{"compound": "clean Al(111)", "system": "Hf atom (in Cl3Hf; bonded to 3 Cl, and to 3 Al of the surface) of the adsorbed product of the step HfCl4 → HfCl3* + Cl*, coverage 0.91 × 10¹⁴ cm⁻²", "method": "PBEsol ΔSCF on r2SCAN+rVV10 geometries", "remark": "its lab check passed, but had no case like this; its calibration, in a metal, may not carry over; the product may have lower forms; less sure for a transition metal in a compound", "Hf 4f7/2 core-level binding energy (CLBE, Fermi-level reference, aligned to one measured peak) [eV]": 15.69}
{"compound": "2×1-reconstructed Si(100) slab with both atoms of every dimer singly H-terminated", "system": "Hf atom (in HfI3; bonded to 3 I, and to Si of the surface) of the adsorbed product of the step Si-H* + HfI4 → Si-HfI3* + HI, coverage 0.85 × 10¹⁴ cm⁻²", "method": "HSE06 ΔSCF on r2SCAN+rVV10 geometries", "remark": "its lab check passed, but had no case like this; its calibration, in a metal, may not carry over; the product may have lower forms; less sure, as electrons probably drifted into a level that the hole pulls down; less sure for a transition metal in a compound", "Hf 4f7/2 BE (vs. E_vac of the adsorbate-free surface, one-point calibration to experiment) [eV]": 21.42}
{"compound": "hydroxylated monoclinic HfO2(-111) surface (2.3 terminal OH/nm², 2.3 bridging OH/nm²)", "system": "surface Hf atom (bonded to 6 O, and to O of the adsorbate; 1.9 Å below the adsorbate-free surface's top heavy atom) beside the adsorbed product of the step O-Hf(C5H5)(NMe2)2* + O3 → O-Hf(C5H5)(NMe2)(NMeCH2-OOOH)* (earlier: HfCp(NMe2)3 binds at O-H and loses NMe2 as HNMe2), coverage 0.76 × 10¹⁴ cm⁻²", "method": "HSE06 ΔSCF on r2SCAN+rVV10 geometries", "remark": "its lab check passed, but had no case like this; its calibration, in a metal, may not carry over; the product may have lower forms; less sure for a transition metal in a compound", "Hf 4f7/2 BE (vs. E_vac of the adsorbate-free surface, one-point calibration to experiment) [eV]": 21.41}
{"compound": "α-cristobalite SiO2(101) with 4.9 single silanols per nm²", "system": "Hf atom (in C9H24HfN3; bonded to 3 N, and to 2 O of the surface) of the adsorbed product of the step O-H* + Hf(NEtMe)4 → O-Hf(NEtMe)3* + HNEtMe, coverage 0.61 per nm²", "method": "r2SCAN ΔSCF on r2SCAN+rVV10 geometries", "remark": "its lab check passed, but had no case like this; its calibration, in a metal, may not carry over; the product may have lower forms; less sure for a transition metal in a compound", "Hf 4f7/2 BE (vs. E_vac of the adsorbate-free surface, one-point calibration to experiment) [eV]": 20.91}
{"compound": "AlN(10-10) surface with every topmost Al capped by one NH2 and every topmost N by one H", "system": "Hf atom (in C6H18HfN3; bonded to 3 N, and to 2 N of the surface) of the adsorbed product of the step N-H* + Hf(NMe2)4 → N-Hf(NMe2)3* + HNMe2, coverage 1.08 × 10¹⁴ cm⁻²", "method": "r2SCAN ΔSCF on r2SCAN+rVV10 geometries", "remark": "its lab check passed, but had no case like this; its calibration, in a metal, may not carry over; the product may have lower forms; less sure for a transition metal in a compound", "Hf 4f7/2 BE (vs. E_vac of the adsorbate-free surface, one-point calibration to experiment) [eV]": 19.05}
{"compound": "β-Si3N4(0001) with 6.0 NH2 and 6.0 NH per nm²", "system": "Hf atom (in C6H16HfN2; bonded to 2 N, and to 3 N of the surface) of the adsorbed product of the step N-H* + N-Hf(NEtMe)3* → (N)2Hf(NEtMe)2* + HNEtMe (earlier: Hf(NEtMe)4 binds at N-H and loses NEtMe as HNEtMe), coverage 0.67 per nm²", "method": "HSE06 ΔSCF on r2SCAN+rVV10 geometries", "remark": "its lab check passed, but had no case like this; its calibration, in a metal, may not carry over; the product may have lower forms; less sure for a transition metal in a compound", "Hf 4f7/2 BE (vs. E_vac of the adsorbate-free surface, one-point calibration to experiment) [eV]": 19.19}
{"compound": "bare TiN(100)", "system": "Hf atom (in C6H18HfN3; bonded to 3 N, and to N of the surface) of the adsorbed product of the step Hf(NMe2)4 → Hf(NMe2)3* + NMe2*, coverage 0.86 per nm²", "method": "PBEsol ΔSCF on r2SCAN+rVV10 geometries", "remark": "its lab check passed, but had no case like this; the program warned about the relaxation's electronic state; its calibration, in a metal, may not carry over; the product may have lower forms; less sure for a transition metal in a compound", "Hf 4f7/2 core-level binding energy (CLBE, Fermi-level reference, aligned to one measured peak) [eV]": 15.27}
{"compound": "Ir(111), with a quarter layer of O in fcc hollows (2×2)", "system": "Hf atom (in HfI3; bonded to 3 I, and to 2 O and 2 Ir of the surface) of reacted HfI4 (split into HfI3 (on Ir and O) and I (on Ir)), coverage 0.98 per nm²", "method": "PBEsol ΔSCF on r2SCAN+rVV10 geometries", "remark": "its lab check passed, but had no case like this; its calibration, in a metal, may not carry over; other products may be lower; less sure for a transition metal in a compound", "Hf 4f7/2 core-level binding energy (CLBE, Fermi-level reference, aligned to one measured peak) [eV]": 15.13}
{"compound": "Ru(0001) surface with a 1/4 ML p(2×2) oxygen adlayer in hcp hollow sites", "system": "Hf atom (in C6H18HfN3; bonded to 3 N, and to O and 2 Ru of the surface) of the adsorbed product of the step Hf(NMe2)4 → Hf(NMe2)3* + NMe2*, coverage 0.99 × 10¹⁴ cm⁻²", "method": "r2SCAN ΔSCF on r2SCAN+rVV10 geometries", "remark": "its lab check passed, but had no case like this; its calibration, in a metal, may not carry over; the product may have lower forms; less sure for a transition metal in a compound", "Hf 4f7/2 core-level binding energy (CLBE, Fermi-level reference, aligned to one measured peak) [eV]": 15.09}
{"compound": "p(2×1)-O/Mo(110) (0.5 ML, threefold hollow)", "system": "Hf atom (in Cl3Hf; bonded to 3 Cl, and to 2 O of the surface) of reacted HfCl4 (split into Cl3Hf (on Mo and O) and Cl (on Mo)), coverage 0.89 × 10¹⁴ cm⁻²", "method": "r2SCAN ΔSCF on r2SCAN+rVV10 geometries", "remark": "its lab check passed, but had no case like this; its calibration, in a metal, may not carry over; other products may be lower; less sure for a transition metal in a compound", "Hf 4f7/2 core-level binding energy (CLBE, Fermi-level reference, aligned to one measured peak) [eV]": 16.48}
{"compound": "clean InP(110) slab", "system": "Hf atom (bonded to 4 Cl, and to P of the surface) of intact adsorbed HfCl4, coverage 0.68 × 10¹⁴ cm⁻²", "method": "PBEsol ΔSCF on r2SCAN+rVV10 geometries", "remark": "its lab check passed, but had no case like this; its calibration, in a metal, may not carry over; less sure, as electrons probably drifted into a level that the hole pulls down; less sure for a transition metal in a compound", "Hf 4f7/2 BE (vs. E_vac of the adsorbate-free surface, one-point calibration to experiment) [eV]": 21.41}